First-principles data

crystal & symmetry & theory & result \\
\hline
La4AsNSe2 & P2/m & r2SCAN+rVV10 & R at λ = 450 nm 25 %; R at λ = 550 nm 21 %; R at λ = 633 nm 13 %; R at λ = 650 nm 11 % \\
CrCo$_6$Ga$_5$ & Cmmm, #65 & r²SCAN & G 92.4 GPa; modulus of elasticity 237 GPa; Poisson's ratio ν 0.28; theoretical density 8.96 g/cm3; B 182 GPa; universal anisotropy index A^U 0.98 \\
Ac$_4$SiS$_3$ & I4/mmm, #139 & r2SCAN+rVV10 & Drude plasma energy ħΩ_p 3.82 eV; square root of the mean-square Fermi velocity 6.76 ×10⁵ m/s; ρ$_{0λ}$ product 23.7 ×10⁻¹⁶ Ω m²; plasma frequency along the direction where it is lowest 3.41 eV; max. plasma freq. 4.01 eV; resistivity scaling figure of merit ρλ for the best axis 21.9 ×10⁻¹⁶ Ω m² \\
Heusler InAg$_2$Pr & - & r²SCAN & Drude plasma energy ħΩ_p 4.37 eV; square root of the mean-square Fermi velocity 7.01 ×10⁵ m/s; ρ$_{0λ}$ product 18.7 ×10⁻¹⁶ Ω m² \\
trigonal InGaAl2Cl8 & P-3m1, No. 164 & r2SCAN+rVV10 & average QTAIM atomic volume of In 32.0 Å^3; average QTAIM atomic volume of Ga 25.2 Å^3; average QTAIM atomic volume of Al 4.5 Å^3; average QTAIM atomic volume of Cl 34.8 Å^3 \\
Tl2ZnSnBr6 & R-3 & r2SCAN+rVV10 & m$_e$* 0.37 m0 \\
BiRh$_2$O$_5$ & Pnma, #62 & r²SCAN & V/N 11.5 Å3/atom \\
Fe$_2$NbAl & P4/mmm, #123 & r²SCAN & unscreened intraband plasma energy 2.86 eV; smallest principal Drude plasma energy ħω_p 2.72 eV; lowest plasmon energy 19.56 eV; solar-weighted absorptance of an optically thick sample 42 %; visible transmittance T$_{vis}$ at a film thickness of 10 nm 16 %; width of the photon-energy range with hyperbolic dispersion 0.00 eV \\
Ti$_2$SiSb$_3$ & P$\bar{4}$m2, #115 & r²SCAN & Re ε$_r$ at 633 nm wavelength 19; ε″(633 nm) 37 \\
C$_{10}$H$_{13}$CuN$_3$O$_7$ & P$\bar{1}$, #2 & r2SCAN+rVV10 shifted to the HSE06 gap & RI at 589 nm (vibration direction 22° from a) 1.49; refractive index at 5° from [001] at a wavelength of 589 nm 1.86; index of refraction at 37° to the b-axis for a wavelength of 589 nm 1.93 \\
ScZn$_2$Ge & P4/mmm, #123 & r²SCAN & L* 85; CIE 1976 a* coordinate -1; CIELAB b* (+ yellow, − blue) 1; chroma C* 1 \\
La$_3$Ni$_3$In$_8$ & C2/m, #12 & r²SCAN & unscreened intraband plasma energy 2.72 eV; smallest principal Drude plasma energy ħω_p 2.12 eV; lowest plasmon energy 12.11 eV; localized surface plasmon resonance quality factor −ε$_1$/ε$_2$ at 633 nm 0.07; solar-weighted absorptance of an optically thick sample 41 %; visible transmittance T$_{vis}$ at a film thickness of 10 nm 21 % \\